Compound & Space group & System & Functional & Remark & Formation energy [eV] \\
\hline
Rh$_2$PtIn & P4/mmm, No. 123 & neutral platinum vacancy defect, relative to the pure elements, supercell of 32 atoms & r2SCAN+SOC & - & 1.81 \\
Y$_3$Sc$_2$InN$_6$ & P$\bar{3}$m1, No. 164 & neutral yttrium vacancy defect (site 1 of 2), relative to the pure elements, supercell of 48 atoms & OFR2 & doubtful: it includes the strain energy of another functional's geometry & 8.97 \\